Computed values

Ge(110), with one H on each top Ge atom, etch step (*Ge)(*GeH)2Ge• + CCl4(g) → (*Ge)(*GeH)2GeCl + CCl3(g) (the dangling bond taking Cl from CCl4), 1.36 nm² cell | transition-state theory on rev-vdW-DF2//r²SCAN+rVV10 (remark: r2SCAN+rVV10 missed its lab check on barriers; semilocal DFT tends to lower or remove radicals' barriers) | log10 of the rate of passage through the TS in s⁻¹ per free site from the gas-phase reactant at 1 Torr and 600 °C: 3.8
α-quartz SiO₂(101̄0) surface with 7.6 vicinal Si-OH groups per nm², etch step (*O)2SiF2 + HCl(g) → (*O)SiClF2 + *OH (HCl breaking the Si-O back bond; once the site has reacted with 1 HF), simulation cell of 1.31 nm² | transition-state theory on RPBE//r²SCAN+rVV10 (remark: r2SCAN+rVV10 missed its lab check on barriers) | log10 of the rate of passage through the TS in s⁻¹ per free site from the gas-phase reactant at 1 Torr and 25 °C: -26.2 | log10 of the rate of passage through the TS in s⁻¹ per free site from the gas-phase reactant at 1 Torr and 250 °C: -14.1 | log10 of the rate of passage through the TS in s⁻¹ per free site from the gas-phase reactant at 1 Torr and 600 °C: -7.6